When SrMo₂O₄(AsO₄)₂ (P2₁/c) is calculated with r2SCAN shifted to the HSE06 gap, the direct absorption onset at α = 1 μm⁻¹ is 4.49 eV, the theoretical absorption onset energy minus bandgap is 0.15 eV, the direct absorption onset at α = 10 μm⁻¹ is 4.84 eV, the 589 nm absorption coefficient due to k-conserving transitions is 0.00 per μm and the photovoltaic efficiency limit of a 0.5 μm film from direct optical transitions is 0.0 %.
We ran r2SCAN+rVV10 on InSnBi (I4mm) and found that its N(EF) with SOC is 0.53 per eV per atom.
When the In-Ga-Sn compound InGa₂Sn (Pmmn) is calculated with r2SCAN, the real part of the dielectric constant at a wavelength of 633 nm is -40 and the absorptive part ε2 of the complex permittivity for 633 nm light is 22.
We ran r2SCAN on LaNiRu (Imma) and found that its bulk modulus B0 is 128 GPa.
We ran r2SCAN on Li₃CmS₃ (R3̄) and found that its average volume per atom is 20.0 Å3/atom.
We ran HSE06 on NaBa₂Cu₃S₅ (sodium barium copper sulfide) (C2/m) and found that its theoretical lowest direct bandgap is 2.07 eV and its theoretical band gap including spin-orbit coupling is 1.55 eV.
When Sr2Au6Ga (Fm-3m) is calculated with r2SCAN, the N(EF) is 0.27 per eV per atom.
When the Hf-Co-Ni compound Hf₄CoNi₃ (Pmm2) is calculated with r2SCAN, the average Hf Bader charge is 1.45 e, the average Co Bader charge is -1.48 e and the average Ni Bader charge is -1.44 e.